Calculated properties

| compound | system | method | remark | isotropic hyperfine coupling constant of ¹⁷⁷Hf [MHz] | dipolar ¹⁷⁷Hf hyperfine coupling constant T (A∥ = a_iso + 2T) [MHz] |
|---|---|---|---|---|---|
| m-HfO2 | Si replacing Hf next to Nb replacing Hf (Si_Hf–Nb_Hf), charge 0, spin 1/2, about C1 symmetry, nucleus: Hf with 7 O at 2.05 to 2.25 Å, 3.42 Å from the atom with the most spin | PBEsol on HSE06 geometries | hardly checked against measurements for such a metal; the isotropic part lacks core polarization | 17.1 | -0.38 |